Calculated properties

With HSE06, we obtain for the Mg-S pair (MgHf–SO) in monoclinic hafnium(IV) oxide in P2₁/c (charge -1, spin 1/2, on the O site with 3 Hf at a mean 2.08 Å, about C1 symmetry, nucleus: Hf with 7 O at 2.05 to 2.27 Å and 1 S at 2.88 Å, 2.88 Å from the atom with the most spin) (remark: this charge is never the stable one; the isotropic part lacks core polarization) a ¹⁷⁷Hf Fermi contact hyperfine interaction of -12.1 MHz and a ¹⁷⁷Hf anisotropic hyperfine parameter b (A∥ = a + 2b) of 0.32 MHz. Calculations on a Zn atom (bonded to 4 O; 3.38 Å from the defect) at an O vacancy holding one H (charge -1; as H on metal; the missing O was bonded to 2 In and 1 Zn; nearest metals Zn at 1.9 Å, In at 2.1 Å, In at 2.2 Å, Zn at 2.6 Å and Zn at 2.9 Å) in In-Zn-O in the amorphous phase (In:Zn at. ratio 1:3) with HSE06 on r2SCAN geometries (remark: such values missed their lab check; a learned potential made the glass; it may ionize in a larger cell; metals trap two of the electrons, and in HSE06 such forms are almost never as stable as charge +1) yield a C_Q(⁶⁷Zn) of 48.6 MHz. Calculations on the band of the bend of OH bonded to Si (mixed with the Si-O stretch of OH bonded to Si; motion of the slab's own bonds; one mode per cell) at the reacting site before the step O-H* + Hf(NEtMe)4 → O-Hf(NEtMe)3* + HNEtMe on α-cristobalite SiO₂(101) surface with 4.9 single silanol groups per nm² (1.6 nm² cell) with rev-vdW-DF2 (remark: such values missed their lab check in r2SCAN+rVV10) yield a ν̃_harm of 976 cm-1. Calculations on a shorted capacitor of polar (Pca21) HfO2 (001) between Mo(110) electrodes (8 cation planes thick, bcc Mo strained to fit the film, abrupt single-domain model, polarization counted from cubic fluorite, with 1 O removed for each outermost cation at its top interface, polarized away from the top interface, planes counted from the interface that the polarization points away from) with r2SCAN+rVV10 (remark: not checked against measurements) yield a cation–anion polar displacement along the film normal in cation plane 2 of 0.30 Å, a cation–anion polar displacement along the film normal in cation plane 3 of 0.31 Å, a cation–anion polar displacement along the film normal in cation plane 4 of 0.31 Å, a cation–anion polar displacement along the film normal in cation plane 5 of 0.32 Å, a cation–anion polar displacement along the film normal in cation plane 6 of 0.32 Å and a cation–anion polar displacement along the film normal in cation plane 7 of 0.32 Å. Calculations on Ir(acac)(CO)₂(ads) → Ir(acac)(CO)(ads) + CO(ads) on Ir(111) at a precoverage of 11.2 Al nm⁻² (1.61 nm² cell, acac: acetylacetonate) with harmonic transition-state theory on optB88-vdW//rev-vdW-DF2 (remark: the same calculation in rev-vdW-DF2 missed its lab check on clean surfaces' barriers; the surface itself rearranges; the search may have missed a lower arrangement of the layer; a lower path, on which other bonds change too, may exist; DFT didn't follow the whole path; may be too fast, as any rise to the separated fragments isn't counted) yield a log₁₀ of the surface reaction probability per collision from the gas phase at 300 °C of 0.0. Calculations on an Er-on-Mg substitution (ErMg) in magnesium aluminium oxide spinel in Fd-3m with DD-RSH-CAM (remark: a lower state may be missing; the host's gap may be too wide; the carriers may be the host's own; this method missed its lab check; 4f levels left out) yield a trap level Et − Ev (+/−) of 8.72 eV and a trap depth Ec − Et (+/−) of 0.52 eV. Calculations on the recoil ejection of F from the surface of clean Ru(0001) + 4.0 F/nm² (kick along the outward normal to the F atom, which has 3 F-Ru bonds to the surface and lies 0.01 Å below the highest atom, 0.76 nm² cell at 0 K, one trajectory after a recoil of 4.32 eV) with r2SCAN molecular dynamics (remark: the fragment may still share charge with the slab where its flight was stopped) yield a change in potential energy ΔU at t = 8.33 fs of 0.79 eV, a change in potential energy ΔU at t = 18.15 fs of 1.98 eV, a change in potential energy ΔU at t = 28.22 fs of 2.75 eV, a change in potential energy ΔU at t = 43.21 fs of 3.24 eV and a change in potential energy ΔU at t = 60.78 fs of 3.47 eV. With r2SCAN+rVV10, we obtain for wurtzite AlN with 12.5% Zn and 12.5% Ge on the cation sublattice (stress-free, one quasi-random Al36Zn6Ge6N48 cell, uniform polarization reversal through the layered hexagonal structure) a mean anion displacement between the two polarization states, relative to the cations of 1.211 Å and an effective charge of an anion over its travel of -2.98 e. Calculations on the Al-Cu pair (AlZn–CuZn) in zinc monoxide (charge +1, spin 1/2, about Cs symmetry, nucleus: O with 4 Zn at 1.97 to 1.98 Å, 4.98 Å from the atom with the most spin) with HSE06 yield an oxygen-17 hyperfine interaction tensor eigenvalue closest to zero of -0.59 MHz, a ¹⁷O HFC principal value Aii (second largest in magnitude) of -0.60 MHz, a ¹⁷O A-tensor eigenvalue of largest magnitude of -2.29 MHz and a core-polarisation term of the isotropic ¹⁷O HFCC of 0.40 MHz. With PBEsol (partly with r2SCAN force constants) + T-matrix and Boltzmann transport, we obtain for an As-on-O substitution (AsO) in m-zirconium(IV) oxide (threefold O site, charge +5, As relaxed off the site, like an interstitial beside a vacancy, no free-carrier scattering, 1e20 defects/cm³) (remark: the same calculation in r2SCAN missed its lab check on dopants that give free carriers; the defect's scattering is probably a little low; the host's anharmonic force constants fit less well than usual) an average defect scattering rate of 1.5 THz phonons from the force-constant difference alone of 20 ns⁻¹, an average defect scattering rate of 2 THz phonons from the force-constant difference alone of 120 ns⁻¹, an average defect scattering rate of 3 THz phonons from the force-constant difference alone of 220 ns⁻¹, an average defect scattering rate of 4 THz phonons from the force-constant difference alone of 260 ns⁻¹, an average defect scattering rate of 6 THz phonons from the force-constant difference alone of 310 ns⁻¹ and an average defect scattering rate of 8 THz phonons from the force-constant difference alone of 310 ns⁻¹. Experiment gives Co (phase not stated) a mean surface energy of 2.282 J/m² (high temperature, printed temperature unit doubtful). With PBEsol, we obtain for the (10-10) surface of Co in P63/mmc (unreconstructed, terrace ending in a close pair of planes) (remark: not checked against measurements) an E_surf of 2.69 J/m^2. Calculations on the Hf-N pair (HfY–NO) in cubic yttrium sesquioxide in Ia-3 (charge +1, spin 1/2, on the Y site with 6 O at a mean 2.28 Å, about C1 symmetry, nucleus: N with 1 Hf at 2.14 Å and 3 Y at 2.40 to 2.50 Å, part of the defect and with the most spin) with r2SCAN on HSE06 geometries (remark: in a test radical the isotropic part was over 25% off the all-electron value) yield an a_iso(¹⁴N) of 40.2 MHz and a ¹⁴N anisotropic hyperfine constant b (A∥ = a + 2b) of 36.0 MHz. Calculations on yttrium-doped Hf₀.₅Zr₀.₅O₂, antipolar orthorhombic phase (Pbca), 12.5% of cation sites doped, 3.12% of oxygen sites vacant as compensation (clamped to the polar phase's (001) plane at 0% biaxial strain, in its own lowest orientation, one quasi-random Hf14Zr14Y4O62 cell) with r2SCAN (remark: not checked against measurements) yield a theoretical band gap Eg (counting any defect levels) of 4.25 eV. With LAK ΔSCF on r2SCAN geometries, we obtain for an O atom (of a hydroxyl; neighbours Ga at 1.86 Å (which has 5 O), Zn at 1.94 Å (4 O); H at 0.983 Å; 0.98 Å from the defect) at interstitial H (charge -1; as a hydroxyl; nearest metals Zn at 2.4 Å, Ga at 2.5 Å, Ga at 2.6 Å, Zn at 2.7 Å and Ga at 3.0 Å) in amorphous Ga-Zn oxide (Ga:Zn = 1:1) (remark: a learned potential made the glass; metals trap two of the electrons; includes a lasting rearrangement of the glass; without the cell's charged background, about 0.2 eV higher per unit of positive charge) an O 1s BE shift vs. mean O BE of the defect-free film of 0.96 eV. With harmonic transition-state theory on optB88-vdW//rev-vdW-DF2, we obtain for the reaction Al(C2H5)2(dmap)* → Al(C2H5)(dmap)* + C2H5* on Al/Cu-terminated η2-CuAl(001) (axes b < c < a) (dmap: 1-dimethylamino-2-propoxide) (remark: the same calculation in rev-vdW-DF2 missed its lab check on barriers; the barrier may be too low, as DFT didn't follow the whole path; the barrier may be far too high, as the path may not begin at the reactant's lowest pose) a log10 of the forward rate coefficient in s⁻¹ at 200 °C of 8.2, a log10 of the forward rate coefficient in s⁻¹ at 300 °C of 9.1, a log10 of the forward rate coefficient in s⁻¹ at 400 °C of 9.7, a lg(k_rev/s⁻¹) at 300 °C, site-normalised, unit coverages of 5.4 and a log₁₀ of the surface reaction probability per collision from the gas phase at 300 °C of 0.0. Calculations on gaseous Nb(NtBu)Br (name: bromo(tert-butylimido)niobium) with binary-encounter-Bethe (BEB) theory on G0W0 levels//ωB97X-D3(BJ) (remark: not checked against measurements) yield a total electron-impact ionization cross section at the peak of 24.7 Å² and an energy of the electron-impact ionisation cross-section maximum of 67 eV. With HSE06, we obtain for C on Al's site next to Ga on Al's site in alpha-Al2O3 in R-3c (charge 0, spin 1/2, about C1 symmetry, nucleus: O with 1 C at 1.39 Å and 3 Al at 1.97 to 2.18 Å, 1.39 Å from the atom with the most spin) (remark: this charge is never the stable one) an isotropic part of the ¹⁷O hyperfine tensor of -14.5 MHz, an electron–nuclear dipolar coupling constant T for ¹⁷O (A∥ = A_iso + 2T) of -13.7 MHz, a nuclear quadrupole coupling constant of ¹⁷O of -9.09 MHz, an EFG asymmetry parameter η of 0.22, a net unpaired spin inside the atomic Voronoi polyhedron of 0.067 electrons and a s contribution to the site's PAW-sphere spin magnetisation of 0.002 electrons. With RPBE, we obtain for Ru on the Si site at the (114)[1-10] symmetric tilt grain boundary in C11b MoSi₂ (one solute atom per 0.81 nm²) (remark: not checked against measurements) a segregation energy at the most stable site, relative to a substitutional site in bulk MoSi₂ (negative = favorable segregation) of -3.69 eV. Calculations on a C atom (in a molecule with no bond to the surface; bonded to 4 C) of intact adsorbed dicobalt hexacarbonyl tert-butylacetylene on (0001)-oriented β-Si₃N₄ with surface concentrations of 6.0 × 10¹⁴ NH₂/cm² and 6.0 × 10¹⁴ NH/cm² (coverage 0.67 per nm²) with PBEsol ΔSCF on r2SCAN+rVV10 geometries (remark: not checked against measurements) yield a core-level C 1s binding-energy shift (relative to C bonded to 4 C in gaseous CCTBA) of -0.95 eV. Calculations on near-surface O out-diffusion in C54-TiSi₂(111) (Si-terminated) (axes a < b < c, the most weakly bound atom of an adsorbed layer of 4.4 O atoms/nm² (3 per cell), with the others left on the surface, from its most stable site 2.15 to 4.3 Å deep to that up to 2.15 Å deep) with BEEF-vdW on rescaled rev-vdW-DF2 geometries (remark: not checked against measurements; the clean surface is partly reconstructed; not the effective barrier, as the route passes a lower minimum that would trap the atom) yield an ETS − EIS without zero-point energy of 0.47 eV. With rev-vdW-DF2//r2SCAN+rVV10, we obtain for the reaction C2H5* + H* → C2H6(g) (recombinative desorption) at two neighbouring top atoms (N-C2H5 and N-H) on otherwise H-covered InN(000-1) (H on three top atoms in four, 1.30 nm² cell) (remark: not checked against measurements) a net reaction energy to the desorbed, separated products of 3.85 eV. With harmonic transition-state theory on optB88-vdW//rev-vdW-DF2, we obtain for the bond-breaking step MoO₂I₂* → MoOI₂* + O* on oxygen-precovered molybdenum (321), 10.8 O nm⁻² (1.11 nm² cell) (remark: the same calculation in rev-vdW-DF2 missed its lab check on clean surfaces' barriers; the barrier may be far too high, as the path may not begin at the reactant's lowest pose; the saddle has no imaginary mode on a rigid slab; the layer rearranges into a higher form than its reference, and a lower one may exist; may be too fast, as any rise to the separated fragments isn't counted) a common logarithm of the reaction probability per surface collision from the gas phase at 300 °C, layer blocking not included of 0.0. Calculations on one N atom captured by the Si monovacancy in tungsten silicide in I4/mmm (N next to 1 Si and 4 W, including the vacancy's formation, N taken from N2 gas, removed Si referred to the pure element) with RPBE on rescaled r2SCAN geometries (remark: not checked against measurements; vacancy energies converge slowly with the cell's size in this crystal) yield a solution energy E_sol excluding zero-point energy of 3.54 eV and a zero-point-corrected dissolution energy (zero-point term from r²SCAN) of 3.56 eV. With HSE06, we obtain for the C-Pt pair (CSi–PtSi) in elemental silicon (in its lowest form at each charge) a change in defect formation energy at -1.5% volumetric strain under hydrostatic deformation, charge state -1, Fermi level at the VBM of -263 meV, a change in defect formation energy at +1.5% volumetric strain under hydrostatic deformation, charge state -1, Fermi level at the VBM of 252 meV, a formation energy shift for q = -1 at EF = EV under -2% in-plane biaxial strain on (001), energetically preferred orientation of -691 meV, a formation energy shift for q = -1 at EF = EV under +2% in-plane biaxial strain on (001), energetically preferred orientation of 115 meV, a formation enthalpy change of the defect in charge state -1 with uniaxial loading along [110] to -1% strain, preferred orientation, Fermi energy at the valence-band edge of -278 meV and a formation enthalpy change of the defect in charge state -1 with uniaxial loading along [110] to +1% strain, preferred orientation, Fermi energy at the valence-band edge of 0 meV. Calculations on a Li-on-In substitution (LiIn) in InAlP₂ (indium aluminum phosphide) in P-4m2 (in the growth that favours it most, with chemical potentials relative to the elements of -1.19 eV for Li and -0.64 eV for In) with r2SCAN with HSE06 band edges (remark: not checked against measurements) yield a formation energy in the -2 charge state with the Fermi level at the valence band maximum of 3.67 eV and a defect formation energy at mid-gap of 1.41 eV. With r2SCAN, we obtain for a Zn atom (with a share of the trapped electrons; neighbours O at 1.95, 1.96 and 2.01 Å; nearest metal In at 2.65 Å; 2.09 Å from the defect) at an O vacancy (charge 0; the missing O was bonded to 2 In and 2 Zn; nearest metals In at 1.7 Å, Zn at 2.1 Å, Zn at 2.4 Å, In at 2.6 Å and Zn at 3.2 Å) in In-Zn-O in the amorphous phase (In:Zn at. ratio 1:2) (remark: such values missed their lab check; a learned potential made the glass; it may ionize in a larger cell) a C_Q(⁶⁷Zn) of -13.9 MHz and an EFG asymmetry parameter η of 0.25. With RPBE, we obtain for diffusion of the Ti self-interstitial in bulk rock-salt TiN (remark: not checked against measurements) a barrier to migration of 0.15 eV. Calculations on the reaction CH3* + H* → CH4(g) (recombinative desorption) at two bonded surface atoms (In-CH3 and As-H) on otherwise unpassivated InAs(110) surface (1.57 nm² cell) with r2SCAN+rVV10 yield a TS distance between the C and H atoms that become bonded of 1.62 Å, a TS bond length of the In–C bond that is cleaved of 2.34 Å, a TS bond length of the As–H bond that is cleaved of 1.80 Å and a νi(TS), lower bound of 1197 cm-1. Calculations on O_i near the interfaces of the HfO₂/SiO₂/Si(110) stack (1.6 Å into the amorphous HfO2 from interface 3, the second interface of SiO2 with HfO2, bonded to 2 Hf + 1 O at charge 0, bonded to 3 Hf at charge -2) with HISS (remark: one site in one model; one charge is only metastable; the defect moves or rebonds away from this site; the same calculation in HSE06 missed its lab check) yield an energy of the 0/-2 charge transition level above the valence-band maximum of silicon of -0.38 eV. With LAK on r2SCAN geometries, we obtain for a Ga atom (neighbours O at 1.79, 1.88 and 1.90 Å; nearest metal Ga at 2.96 Å; 2.49 Å from the defect) with the most spin in its sphere at an O vacancy holding one H (charge 0; as H on metal; the missing O was bonded to 4 Ga; nearest metals Ga at 1.9 Å, Ga at 2.1 Å, Ga at 2.5 Å, Ga at 2.5 Å and Ga at 2.6 Å) in In-Ga-O in the amorphous phase (In:Ga at. ratio 1:5) (remark: a learned potential made the glass; it may ionize in a larger cell; this form is never the stable one in HSE06) an atomic s spin population ρs in the PAW sphere of 0.130 electrons, an on-site p spin magnetisation within the PAW radius of 0.116 electrons and a d spin density integrated over the atom's PAW sphere of 0.008 electrons. Calculations on a Ga atom (bonded to 4 O; 3.65 Å from the defect) at an O vacancy (charge 0; the missing O was bonded to 3 Ga and 1 Zn; nearest metals Ga at 1.4 Å, Ga at 1.8 Å, Ga at 2.4 Å, Zn at 2.5 Å and Ga at 3.7 Å) in amorphous In-Ga-Zn oxide (In:Ga:Zn = 1:4:1) with HSE06 on r2SCAN geometries (remark: such values missed their lab check; a learned potential made the glass; the sign means little, as η is near 1) yield a ⁷¹Ga quadrupolar coupling constant C_Q of 10.9 MHz. With r2SCAN-D4/SMD//B3LYP-D4, we obtain for the aqueous oxidation of the In-Sb bond of In(OH)2(H2O)-SbH2 (a cluster model of InSb) by H2O2 (3 further explicit waters, etchant at 1 mol/L, multistep oxidation) (remark: this method missed its lab check; the change with temperature is unreliable; the metal has fewer neighbors than in many solids, so may react far more easily than its film; the metal may hold too few waters; ωB97M-V's barriers on metals are below measured ones) a log10 of the per-bond transition state theory rate in s⁻¹ at 80 °C in 1 M etchant of 4.1.